Q: What does DFT-r2SCAN give for Cr2GeMnS6 [R3]?
A: The site-projected magnetic moment of Mn is -4.12 Bohr magnetons.

Task: estimate the r2SCAN+U result for CdCoFeF6 [P42nm].
Answer: site-projected magnetic moment of Co -2.64 Bohr magnetons and site-projected magnetic moment of Fe 3.48 Bohr magnetons

Task: estimate the DFT-r2SCAN result for AgPd8V2 [C2/m].
Answer: site-projected magnetic moment of V 1.57 Bohr magnetons

Q: What does DFT-r2SCAN give for Mn4Ni15Zn [P4/mmm]?
A: The site-projected magnetic moment of Zn is -0.04 Bohr magnetons.